Simulation summary

Calculations on rhombohedral ordered Mg0.5Hg0.5O in R-3m with SCAN+rVV10 yield a formation energy of -1.76 eV/atom.
Calculations on tetragonal LaSc2Si3 in P4/mmm with GGA-PBEsol yield a formation energy of -0.58 eV/atom.
With PET-OMat-S (machine-learned potential), we obtain for Zr2TiNbN4 in P3m1 a formation energy of -1.54 eV/atom.
With MACE-MPA-0 (machine-learned potential), we obtain for tetragonal Co2CuSi2 in P4/mbm a formation energy of -0.38 eV/atom.
Calculations on cubic ordered Zn0.25Cd0.75O in Pm-3m with GGA-PBEsol yield a formation energy of -1.07 eV/atom.
With PET-OMAD-S (machine-learned potential), we obtain for trigonal CdHg5Se3Te3 in P3m1 a formation energy of -0.19 eV/atom.
With PET-OMAD-S (machine-learned potential), we obtain for monoclinic TaNbC in Cm a formation energy of -0.61 eV/atom.
Calculations on BaRuTe in P-6m2 with DFT-LDA yield a formation energy of -0.36 eV/atom.
With PET-MAD-S 1.6 (machine-learned potential), we obtain for orthorhombic Li3H2F in Immm a formation energy of -1.36 eV/atom.
With r²SCAN+SOC, we obtain for HfTi3Ta4Ge4 in I4mm a formation energy of -0.51 eV/atom.
Calculations on hexagonal sodium phosphide with HSE06 hybrid DFT yield a formation energy of -0.38 eV/atom. In experiments on it, the formation enthalpy is -0.347 eV/atom (Na3As type).
With vdW-DF3-opt2, we obtain for hexagonal Pd2AuZn6 in P-62m a formation energy of -0.28 eV/atom.
With DFT-LDA, we obtain for rhombohedral ScMg3AlO6 in R3m a formation energy of -3.33 eV/atom.
With PET-OMat-S (machine-learned potential), we obtain for cubic MnNi3S4 in P-43m a formation energy of -0.51 eV/atom.
Calculations on trigonal Al3AsSb2 in P3m1 with PET-OMat-S (machine-learned potential) yield a formation energy of -0.23 eV/atom.
With RPA@r²SCAN, we obtain for Cu3Au-type HfPt3 a formation energy of -1.13 eV/atom. As measured, HfPt3 (P63/mmc) has a formation enthalpy of -513 kJ/mol, or -1.33 eV/atom (298 K).
With GGA-PBEsol, we obtain for tetragonal HfThF8 in I-4m2 a formation energy of -3.89 eV/atom.
With PET-OMat-S (machine-learned potential), we obtain for AgIn2PSe2 in I-4m2 a formation energy of -0.36 eV/atom.
Calculations on InGa3AlN5 in R3m with SevenNet-l3i5 (machine-learned potential) yield a formation energy of -0.52 eV/atom.
Calculations on tetragonal Co2NiMgN in P4/mmm with PET-OMat-S (machine-learned potential) yield a formation energy of -0.17 eV/atom.
With LAK, we obtain for cubic zirconium monosilicide in F-43m (remark: doubtful: it includes the strain energy of another functional's geometry) a formation energy of 0.32 eV/atom. Measurements on ZrSi (phase not stated) find a formation enthalpy of -155 kJ/mol (298 K).
Calculations on tetragonal germanium dioxide in I-4 with HSE06 hybrid DFT yield a formation energy of -1.67 eV/atom. When GeO2 (phase not stated) is measured, the formation enthalpy is -580 kJ/mol, or -2.004 eV/atom (298 K).
With vdW-DF2, we obtain for monoclinic CsGeFBr2 in P2_1/m a formation energy of -1.87 eV/atom.
Calculations on CaNiAu in Imma with AM05 (remark: doubtful: it includes the strain energy of another functional's geometry) yield a formation energy of -0.41 eV/atom.
Calculations on tetragonal Ir2Rh3Al5 in P4/mmm with optB86b-vdW (remark: doubtful: it includes the strain energy of another functional's geometry) yield a formation energy of -1.02 eV/atom.
With HSE06 hybrid DFT, we obtain for triclinic Ag2CdGeSe2S2 in P1 a formation energy of -0.43 eV/atom.
Calculations on tetragonal AlPSe4 in I-4 with MACE-MPA-0 (machine-learned potential) yield a formation energy of -0.38 eV/atom.
With r2SCAN meta-GGA, we obtain for rhombohedral CdGa4As4S in R3m a formation energy of -0.52 eV/atom.
Calculations on ZrNb2Si2 in P4/mbm with PET-OMAD-S (machine-learned potential) yield a formation energy of -0.79 eV/atom.
With DFT-LDA, we obtain for Zr2Ge in P4/nmm a formation energy of -0.76 eV/atom.
With HSE06 hybrid DFT, we obtain for triclinic CrWCl4F2 in P-1 (remark: doubtful: it includes the strain energy of another functional's geometry) a formation energy of -1.51 eV/atom.
Calculations on tetragonal ordered In0.8Al0.2N in I-4m2 with PET-OMAD-S (machine-learned potential) yield a formation energy of -0.27 eV/atom.